Simulation summary

Compound, Symmetry, System, Functional, Remark, Result
Sn-O bond breaking by H2O in the water-solvated Sn(OH)F2-OSn(OH)3 cluster model of SnO2, -, "3 further explicit waters, in pure water, hydrolysis", PBE0-D3(BJ)/SMD//B3LYP-D4, "this method missed its lab check; the metal has fewer neighbors than in many solids, so may react far more easily than its film; the metal may hold too few waters; ωB97M-V's barriers on metals are below measured ones; forms with a further bridge, which can be much lower, were left out", "Gibbs energy barrier at 25 °C (largest rise from the reactants or any minimum reached first) 48.3 kJ/mol; log10 of the Eyring rate per bond in s⁻¹ (25 °C, in pure water) 4.3"
"hydroxylated monoclinic-phase HfO2 (-111), OH site density 2.3 per nm² terminal plus 2.3 per nm² bridging", -, "reaction O-AlMe(OiPr)* + H2O → O-Al(OH)(OiPr)* + CH4 (co-reactant's ligand exchange; following O-H* + AlMe2(OiPr) → O-AlMe(OiPr)* + CH4; the grafted Al is bonded to one O and one OH of the surface), 1.31 nm² cell", ωB97M-V//r²SCAN+rVV10, r2SCAN+rVV10 missed its lab check on barriers; a higher saddle may lie on the way; the barrier may be largely the molecule's release from another site, activation barrier (from the adsorbed state) 1.95 eV; transition-state energy (relative to the separated reactants) 0.56 eV; reverse barrier (from the adsorbed products) 2.28 eV
Mo(110) (clean surface), -, "ordered monolayer of the phosphonic acid C6H2F5O3P (R-PO(OH)2 → RPO3H* + ½ H2, R = pentafluorophenyl), 3.58 molecules per nm², 2 per cell", optB88-vdW on rev-vdW-DF2 geometries, not checked against measurements, "reaction energy per molecule (from the uncoated surface and the gas, negative if favourable) -3.35 eV"
"amorphous mixed oxide of indium, gallium and zinc in the atomic proportions 1:3:6", -, "O atom (bonded to 1 In, 1 Ga and 2 Zn at 1.83 to 2.33 Å), defect-free, quenched sample 5", LAK on r²SCAN geometries, such values missed their lab check; a learned potential made the glass, quadrupole coupling C_Q of ¹⁷O 3.08 MHz
"Si(100)-(2×1), with one Cl on each dimer atom", -, "C atom (in C2H2; bonded to H and C, and to Cl of the surface) of reacted C2H2 (turned into C2H2Cl (with Cl from the slab, on Si)), coverage 0.85 per nm²", r²SCAN ΔSCF on r²SCAN+rVV10 geometries, "not checked against measurements; other products may be lower; less sure, as electrons probably drifted into a level that the hole pulls down", core-level C 1s binding-energy shift (relative to C bonded to H and C in gaseous C2H2) -0.58 eV; final-state (screening) part of the C 1s shift (relative to C bonded to H and C in gaseous C2H2) -3.02 eV
Al(CH3)3 adsorbed on Al/Ni-terminated NiAl(110) precovered with 3.0 (EtCp) per nm², -, 1.64 nm² cell, rev-vdW-DF2, this method missed its lab check on clean surfaces; it may split as it lands, adsorption energy (negative if bound) -0.81 eV
zinc-blende GaP, F-43m, "interstitial H, net spin 1 μB at charge 0 and 0 μB at charge -1, in a metastable form at charge -1", DFT-HSE06, "one charge is never the lowest (negative U); such barriers missed their lab check, and real ones can be far lower", Marcus capture barrier (electron capture at charge 0) 0.13 eV; Marcus capture barrier (hole capture at charge -1) 1.73 eV
corundum (alumina), -, "vacancy on the O sublattice complexed with Ga at the Al position (V_O–Ga_Al), charge -2, atom: Ga with 4 O at 2.13 to 2.73 Å and 3 Al at 2.33 to 2.65 Å, part of the defect", HSE06 ΔSCF on r²SCAN geometries, "such values missed their lab check, which had only other elements", core-level Ga 2p binding-energy shift (relative to Ga on Al's site at charge 0) -2.88 eV
wurtzite AlN, P63mc, "interstitial Cr, charge +3, 3 unpaired electrons, no free-carrier scattering, 1e20 defects/cm³, averaged over directions", PBEsol (partly with r²SCAN force constants) + T-matrix and Boltzmann transport, the same calculation in r2SCAN missed its lab check on dopants that give free carriers; the defect's scattering is probably a little low; leaves out scattering by the defect's spin or reorientation, lattice thermal conductivity at 200 K 181 W/(m K); lattice thermal conductivity at 400 K 98.5 W/(m K); lattice thermal conductivity at 600 K 71.4 W/(m K)
H3PO4-assisted hydrolysis of the Si–N bond in the SiBN cluster model Si(NH2)3-NHBH2 in aqueous solution, -, "3 further explicit waters, etchant at 1 mol/L, associative path", ωB97M-V/SMD//B3LYP-D4, this method missed its lab check, electronic energy of the product complex relative to the separated reactants -215.2 kJ/mol
zinc blende indium phosphide, -, "antisite P on the In sublattice complexed with N at the P position (P_In–N_P), charge 0, atom: N with 3 In at 2.12 Å, part of the defect", PBEsol ΔSCF on r²SCAN geometries, such values missed their lab check; one k-point can split like atoms by about 0.3 eV, core-level N 1s binding-energy shift (relative to N on P's site at charge 0) -1.19 eV
α-cristobalite SiO2(101) with 4.9 OCH3 per nm², -, "etch step (*O)3Si(OCH3) + HF(g) + NH3(g) → (*O)2SiF(OCH3) + *OH + NH3(g) (HF breaking the Si-O back bond, with NH3 as the proton's relay), 1.63 nm² cell", rev-vdW-DF2//r²SCAN+rVV10, r2SCAN+rVV10 missed its lab check on barriers, activation barrier (from the adsorbed state) 1.00 eV; transition-state energy (relative to the separated reactants) -0.07 eV; reverse barrier (from an intermediate) 0.13 eV
an N vacancy with added O near the interface of Si3N4 on the polar faces of GaN, -, "1.4 Å into the amorphous Si3N4 from interface 2, the N face, (000-1), of GaN against Si3N4", DFT-r2SCAN, one site in one model; a metastable level in HSE06; the same calculation in HSE06 missed its lab check, transition level above valence band of GaN (0/-1) 0.87 eV
vacuum-separated ZrO2 (111) slab containing 5 cation planes and constructed from the non-centrosymmetric orthorhombic structure (space group Pca2_1), -, "polar axis c, with 1 HF taken up on each face per 46 Å² cell", r²SCAN on r²SCAN+rVV10 geometries, not checked against measurements; it may have no barrier to the lower form; sensitive to the arrangement of H; only metastable, vacuum level at the polarization's positive face minus that at its negative face -1.29 eV
C-type yttrium oxide, -, "Fe at the Y position (Fe_Y), in its lowest form at each charge", DFT-HSE06, the supercell may bias an open shell's anisotropy; not checked against measurements, lowest principal value of the elastic dipole (positive if it expands the crystal) (charge 0) -12.0 eV; middle principal value of the elastic dipole (positive if it expands the crystal) (charge 0) -12.0 eV; highest principal value of the elastic dipole (positive if it expands the crystal) (charge 0) -8.7 eV
monolayer H-terminated Ge(110) (one H per top Ge atom) after adsorbing 1.5 HCl molecules per nm², -, "removal of one surface atom as GeH3(g), 1.36 nm² cell", r²SCAN+rVV10, "not checked against measurements; a rebuilt layer, which a real surface needn't reach; an upper bound", "removal energy (at the easiest site found, with any ligands taken from the surface) 2.73 eV"